crystal & space group & method & result \\
\hline
LiTl2PdF6 & I4/mmm & DFT-r2SCAN & ΔH$_{f}$ -2.03 eV/atom \\
Ag$_{3}$F$_{8}$Np & I4/mmm, tetragonal & r2SCAN+U & plasma energy 0.88 eV; v$_{F}$,rms 0.80 ×10⁵ m/s; resistivity–mean free path product (ρλ) 54.9 ×10⁻¹⁶ Ω m²; min. plasma freq. 0.31 eV; Drude plasma energy (maximum over directions) 1.06 eV; resistivity–mean free path product along the best axis 38.8 ×10⁻¹⁶ Ω m² \\